DFT results

| Formula | Functional | Remark | Result |
|---|---|---|---|
| SiClI3 adsorbed on Si-terminated ZrSi2(021) (axes c < a < b) | detailed balance with unit sticking on rev-vdW-DF2 | this method missed its lab check on binding energies; some starts fell apart, so it may be short-lived | common logarithm of the desorption rate coefficient k_des in s⁻¹ at 200 °C 7.4; common logarithm of the desorption rate coefficient k_des in s⁻¹ at 300 °C 8.9; common logarithm of the desorption rate coefficient k_des in s⁻¹ at 400 °C 9.9 |
| MoF6* + H* -> MoF5* + HF* on Mo (321) | harmonic transition-state theory on optB88-vdW//rev-vdW-DF2 | the same calculation in rev-vdW-DF2 missed its lab check on barriers; only an estimate, as no saddle converged; a reactant or product has no intact minimum | log₁₀(k_−1/s⁻¹), reverse step, per site with θ = 1 for each reacting adsorbate, T = 300 °C 3.1 |